First-principles data

Zn_i in amorphous WO3, electron chemical potential at midgap by PBEsol on r²SCAN geometries (remark: not checked against measurements; a learned potential made the glass) => charge state with the lowest formation energy 2 e
gallium nitride in P6_3mc, Cd substituting for Ga at an undissociated basal screw dislocation, Burgers vector 1/3⟨11-20⟩, line along ⟨11-20⟩, core structure: shuffle set, in the middle of a six-membered ring, one defect per 12.7 Å of line by HSE06 on r²SCAN geometries (remark: not checked against measurements) => most stable charge state at the dislocation core with the Fermi level at mid-gap -1 e, equilibrium charge state q in the bulk for EF = E_VBM + Eg/2 -1 e, Fermi level above the bulk VBM at which the defect at the core changes between charge states 0 and -1 0.89 eV, bulk defect level (0/-1) above Ev 0.41 eV
an extra Rh atom in amorphous SiOₓ with x = 1.75, Fermi level at mid-gap by DD-PBE0 on r²SCAN geometries (remark: not checked against measurements; the glass is a bond-switching model) => charge state with the lowest formation energy 0.00 e
silicon carbide in P6_3mc, vanadium on the silicon sublattice at a threading edge dislocation with b = 1/3⟨11-20⟩, 4H polytype, b = 1/3⟨11-20⟩, line direction [0001], slip plane (1-100), lowest-energy core found, defect spacing 10.1 Å along the line by HSE06 on r²SCAN geometries (remark: not checked against measurements) => most stable charge state at the dislocation core with the Fermi level at mid-gap -1 e, equilibrium charge state q in the bulk for EF = E_VBM + Eg/2 0.00 e, Fermi level above the bulk VBM at which the defect at the core changes between charge states +1 and 0 1.06 eV, Fermi level above the bulk VBM at which the defect at the core changes between charge states 0 and -1 1.44 eV, bulk defect level (+1/0) above Ev 1.05 eV, bulk defect level (0/-1) above Ev 1.95 eV
single Sc impurity in organosilicate low-k glass (SiCOH) with one methyl group for each three Si, electron chemical potential at midgap by r²SCAN+rVV10 on r²SCAN geometries (remark: not checked against measurements; the glass is a bond-switching model; a higher charge may be more stable) => charge state with the lowest formation energy 1 e
an extra Sr atom in amorphous SiBCN with 8% H, Fermi level at mid-gap by HSE06 on r²SCAN geometries (remark: not checked against measurements; the glass is a bond-switching model; no lower charge was tried; the guest binds to a flaw of the glass in some cells) => charge state with the lowest formation energy 0.00 e
an extra K atom in amorphous HfO2, Fermi level at mid-gap by PBEsol on r²SCAN geometries (remark: not checked against measurements; a learned potential made the glass; this method may prefer other sites) => charge state with the lowest formation energy 1 e
Si in Fd-3m, Pd on Si's site at the 30° Shockley partial, Burgers vector 1/6⟨112⟩, line along ⟨110⟩, glide plane (111), core structure: glide set, with its core atoms paired along the line, one defect per 15.4 Å of line by HSE06 on r²SCAN geometries (remark: not checked against measurements) => most stable charge state at the dislocation core with the Fermi level at mid-gap 0.00 e, equilibrium charge state q in the bulk for EF = E_VBM + Eg/2 0.00 e, Fermi level above the bulk VBM at which the defect at the core changes between charge states 0 and -1 0.78 eV, Fermi level above the bulk VBM at which the defect at the core changes between charge states -1 and -2 1.05 eV, bulk defect level (+2/+1) above Ev 0.07 eV, bulk defect level (+1/0) above Ev 0.36 eV